Computed values

| Compound | Space group | Method | Result |
|---|---|---|---|
| CsH<sub>2</sub>KPt | R3m | HSE | density 4.165 g/cm^3; mean distance to the closest neighbouring atom 2.151 Å; unit-cell edge length a 5.336 Å; cell parameter along the c axis 17.91 Å; mean bond length between the K site and its 7 nearest neighbours 3.187 Å |
| BrCaPSr | R3m | r²SCAN | density 3.350 g/cm^3; mean distance to the closest neighbouring atom 2.991 Å; unit-cell edge length a 4.350 Å; cell parameter along the c axis 21.65 Å; mean bond length between the P site and its 6 nearest neighbours 2.921 Å |
| CsFI | I4/mmm | HSE | density 4.390 g/cm^3; mean distance to the closest neighbouring atom 2.718 Å; unit-cell edge length a 4.449 Å; cell parameter along the c axis 21.32 Å; mean bond length between the I site and its 2 nearest neighbours 2.668 Å |
| Ag<sub>2</sub>LiNbSSe<sub>3</sub> | Cm | HSE | density 4.047 g/cm^3; mean distance to the closest neighbouring atom 2.432 Å; unit-cell edge length a 8.786 Å; lattice parameter b 8.607 Å; cell parameter along the c axis 6.347 Å; interaxial angle β in the conventional cell 91.96 degrees |
| GaPtRh<sub>2</sub> | P4/mmm | r²SCAN | density 13.79 g/cm^3; mean distance to the closest neighbouring atom 2.698 Å; unit-cell edge length a 3.899 Å; cell parameter along the c axis 3.729 Å; mean bond length between the Ga site and its 12 nearest neighbours 2.717 Å |
| AuPd<sub>2</sub>Sn | P4/mmm | GGA-PBEsol | density 13.35 g/cm^3; mean distance to the closest neighbouring atom 2.827 Å; unit-cell edge length a 4.121 Å; cell parameter along the c axis 3.872 Å; mean bond length between the Pd site and its 12 nearest neighbours 2.856 Å |
| HfO<sub>8</sub>Si<sub>2</sub>Ti | I-4m2 | r²SCAN | density 5.537 g/cm^3; mean distance to the closest neighbouring atom 1.693 Å; unit-cell edge length a 6.449 Å; cell parameter along the c axis 5.921 Å; mean bond length between the Ti site and its 8 nearest neighbours 2.121 Å |
| Bi<sub>2</sub>Mg<sub>2</sub>Zn | P3m1 | r²SCAN | density 6.662 g/cm^3; mean distance to the closest neighbouring atom 2.904 Å; unit-cell edge length a 4.538 Å; cell parameter along the c axis 7.436 Å; mean bond length between the Bi site and its 7 nearest neighbours 2.979 Å |